DFT results

We ran DFT (r2SCAN) on NaMg$_3$ZnPAs$_2$ [Pmm2, #25] and found that its E<sub>form</sub> is -0.61 eV/atom.
We ran hybrid DFT (HSE06) on K5AuBi2 [R-3m] and found that its density is 4.285 g/cm³, its mean distance to the closest neighbouring atom is 3.308 Å, its lattice constant a is 6.069 Å, its c is 29.54 Å and its Bi-site bond distance averaged over the first neighbor shell is 2.735 Å.